DFT results

Q: What does harmonic transition-state theory on rev-vdW-DF2 give for the surface step CH₃NC* + O* → CH₂NC* + OH* on the (110) face of molybdenum (remark: this method missed its lab check on barriers)?
A: The 200 °C forward rate constant per site at unit coverages, log10(k/s⁻¹) is -4.9, the 300 °C forward rate constant per site at unit coverages, log10(k/s⁻¹) is -1.9, the 400 °C forward rate constant per site at unit coverages, log10(k/s⁻¹) is 0.2 and the log10 k_b (s⁻¹ per site, unit coverages) at 300 °C is 8.2.